We ran DFT-r2SCAN on the (131) facet of CuSi₄Zr₂ [Cmcm] and found that its surface energy is 1.8 J/m2.
We ran DFT-r2SCAN on the (211) facet of cubic O₃SrTi and found that its surface energy is 1.2 J/m2.
We ran DFT-r2SCAN on the (001) facet of breyite (CaO₃Si) and found that its surface energy is 0.5 J/m2.
We ran r2SCAN+rVV10 on the (210) facet of Bi₂GaTe [P4/mmm] (remark: perhaps lowered by a distortion) and found that its surface energy is 0.3 J/m2.
When the (11-22) surface of Nb2VCo3 [P63/mmc] is calculated with DFT-r2SCAN, the surface energy is 2.8 J/m2.
When the (201) facet of BrSbSe [Pnma] is calculated with r2SCAN+rVV10, the surface energy is 0.2 J/m2.
When the (210) surface of LiCaBi [Pnma] is calculated with r2SCAN+rVV10, the surface energy is 0.7 J/m2.
When the (0001) facet of Sb₃Se₄ [R3̄m] is calculated with r2SCAN+rVV10, the surface energy is 0.2 J/m2.
When the (0001) facet of CdGa₁₀O₁₆ [R3m] is calculated with DFT-r2SCAN, the surface energy is 0.9 J/m2.
When the (010) facet of AlCu₄Pr [Cmmm] is calculated with DFT-r2SCAN, the surface energy is 1.4 J/m2.
We ran DFT-r2SCAN on the (101̄0) facet of CaHf₃N₄ [P6₃/mmc] and found that its surface energy is 2.0 J/m2.
We ran DFT-r2SCAN on the (116) surface of MgBeSn2P4 [I-4] (remark: may be polar) and found that its surface energy is 0.9 J/m2.
When the (11-21) surface of MoAlSi [P3212] is calculated with DFT-r2SCAN, the surface energy is 2.1 J/m2.
When the (01-12) surface of Li2BiCo3O8 [R-3m] (no spin) is calculated with r2SCAN+U (remark: may be polar), the surface energy is 1.4 J/m2.
We ran DFT-r2SCAN on the (110) facet of Sm₂TeTl [Fm3̄m] and found that its surface energy is 0.5 J/m2.
We ran DFT-r2SCAN on the (001) facet of Al₂GeS [I4̄2d] and found that its surface energy is 1.0 J/m2.
We ran DFT-r2SCAN on the (2-1-19) surface of Y8ZrN6 [R-3] and found that its surface energy is 1.2 J/m2.
When the (102) facet of Cu₃SbTe₄ [I4̄2m] is calculated with r2SCAN+rVV10, the surface energy is 0.4 J/m2.
We ran DFT-r2SCAN on the (103) surface of ZrWMo [Imma] and found that its surface energy is 2.9 J/m2.
When the (120) facet of Al₄Sr₃Zn [Pmmn] is calculated with DFT-r2SCAN, the surface energy is 0.8 J/m2.
When the (30-31) surface of Pm3Er [P63/mmc] is calculated with DFT-PBEsol, the surface energy is 1.0 J/m2.
We ran DFT-r2SCAN on the (061) surface of Nd2Co2In [Cmmm] and found that its surface energy is 1.1 J/m2.
When the (30-1) surface of Sr2CaGe2N2 [P21/m] is calculated with DFT-r2SCAN, the surface energy is 0.8 J/m2.
When the (101̄0) facet of AuSb [P6₃/mmc] is calculated with DFT-r2SCAN, the surface energy is 0.4 J/m2.